Simulation summary

* AlBNP [P-6m2, #187], (0001) plane strained biaxially by -1.6%: PBE+D3(BJ) (0001) out-of-plane strain 0.384 %
* ordered Ge0.5Si2.5N4 [R-3m, #166], (0001) plane strained biaxially by -1.5%: PBEsol (0001) out-of-plane strain 0.399 %
* ordered Hf0.5Zr0.5N [P-6m2, #187], (0001) plane strained biaxially by +2.4%: PBE (0001) out-of-plane strain -0.936 %
* MoSSe [P-3m1, #164], (0001) plane strained biaxially by -4.5%: PBE+D3(BJ) (0001) out-of-plane strain 1.813 %
* TaCr5N6 [P-6m2, #187], (0001) plane strained biaxially by -3%: PBE (0001) out-of-plane strain 1.265 %
* Tl4Ga4S3Se5 [P3m1], +1% biaxial strain in the (0001) plane: PBE+D3(BJ) (0001) out-of-plane strain -0.884 %
* YSc5N6 [P-3m1, #164], (0001) plane strained biaxially by +1.2%: PBEsol (0001) out-of-plane strain -0.558 %
* CsKHfF6 [P3m1, #156], (0001) plane strained biaxially by +1.2%: PBEsol (0001) out-of-plane strain -0.952 %